According to r²SCAN+SOC, Ru5Pt (P-6m2) (under +1.5% of biaxial strain in the (0001) plane) has a N(E) within ~0.4 eV of E_F of 0.942 states/eV per atom.
According to DFT-PBEsol, the trigonal Si3Ge2Sn(11-20) surface (P3m1) (4.0-Å-thick slab passivated with hydrogen) has a conduction band minimum below the vacuum level of 3.1 eV.
According to DFT-PBEsol, the (001) face of osbornite (TiN) (thickness t = 10.5 Å) has a mean nearest-neighbour (NN) spacing of 2.062 angstrom, a slab thickness d between the centres of the outermost atoms of 8.546 angstrom and a minimum interatomic distance of 1.995 angstrom.
According to DFT (LDA), the trigonal InGaAlSb3(11-20) surface (P3m1) (thickness t = 9.0 Å) has an E_vac − E_VBM of 4.8 eV.